Formula; Space group; Case; Method; Result
MoSi7C8; R3m; N substituting for C (site 5 of 8), 12.5% N; r2SCAN meta-GGA; "a 3.078 Å; c 61.73 Å; average distance from the dopant site to its 4 nearest neighbors 1.892 Å; relative variation of the volume per atom -0.890 %"
ordered W0.25Mo0.75N; Cm, no. 8; zirconium dopant on a tungsten site (site 1 of 2), sublattice concentration 1/4; r2SCAN meta-GGA; "a 10.04 Å; b-axis lattice constant 5.757 Å; c 5.651 Å; average distance from the dopant site to its 6 nearest neighbors 2.243 Å; relative variation of the volume per atom 1.185 %"
ordered Ta0.5Nb0.5P; Imm2, no. 44; +0.5% (010) epitaxial strain, {100} in tetragonal indexing; DFT-LDA; "a 3.283 Å; b-axis lattice constant 3.311 Å; c 11.30 Å"
hexagonal MoSi2; -; phosphorus dopant on a silicon site, 5.56% P doping; r2SCAN meta-GGA; "a 4.588 Å; c 6.589 Å; average distance from the dopant site to its 10 nearest neighbors 2.617 Å; relative variation of the volume per atom 0.136 %"
costibite CoSbS; -; bismuth dopant on an antimony site, sublattice concentration 1/8; DFT (PBEsol); "a 3.586 Å; b-axis lattice constant 4.808 Å; c 5.773 Å; average distance from the dopant site to its 4 nearest neighbors 2.555 Å; relative variation of the volume per atom 0.924 %"
ordered GaP0.5As0.5; P3m1, no. 156; -; DFT (PBEsol); "a 3.909 Å; c 6.446 Å; calculated density 4.776 g cm⁻³; mean nearest-neighbour (NN) spacing 2.381 Å; shortest interatomic distance d_min 2.363 Å"
MgSiO3; C2/m, no. 12; aluminum dopant on a silicon site, 16.7% Al doping; DFT (PBEsol); "a 10.73 Å; b-axis lattice constant 2.809 Å; c 6.326 Å; average distance from the impurity site to its closest neighbour 1.774 Å; relative variation of the volume per atom 0.598 %"
ordered Zr0.75Ti0.25N; P4/mmm, no. 123; phosphorus dopant on a nitrogen site (next to 1 Ti and 5 Zr), sublattice concentration 1/16; r2SCAN meta-GGA; "a 3.241 Å; c 9.096 Å; average distance from the dopant site to its 6 nearest neighbors 2.409 Å; relative variation of the volume per atom 3.526 %"
ordered PbS0.75Se0.25; Pmmm, no. 47; antimony dopant on a selenium site, sublattice concentration 1/4; r2SCAN meta-GGA; "a 4.272 Å; b-axis lattice constant 6.029 Å; c 8.543 Å; average distance from the dopant site to its 6 nearest neighbors 3.083 Å; relative variation of the volume per atom 0.435 %"
HfWVC3; P3m1, no. 156; -; DFT (PBE); "a 3.126 Å; c 7.535 Å; calculated density 11.70 g cm⁻³; mean nearest-neighbour (NN) spacing 2.171 Å; shortest interatomic distance d_min 2.116 Å"
Sr3P4; Cc; Se substituting for P (8-fold site), 1 in 16; DFT (PBEsol); "a 5.756 Å; b-axis lattice constant 17.20 Å; c 7.733 Å; average distance from the dopant site to its 2 nearest neighbors 2.603 Å; relative variation of the volume per atom 1.095 %"
CoNiIn2; P4/mmm, no. 123; -; DFT-LDA; "a 3.041 Å; c 6.184 Å"
β-BaCu2S2; -; rubidium dopant on a barium site, sublattice concentration 1/5; r2SCAN meta-GGA; "a 3.885 Å; c 12.74 Å; average distance from the dopant site to its 8 nearest neighbors 3.319 Å; relative variation of the volume per atom 0.665 %"
HfN; P63/mmc, no. 194; -; DFT (PBEsol); "a 3.120 Å; c 5.379 Å"
GaBP2; P-4m2, no. 115; -; DFT (PBE); "a 3.504 Å; c 5.182 Å"
TiCoGa5; P4/mmm, no. 123; -; DFT (PBE); "a 4.086 Å; c 6.523 Å"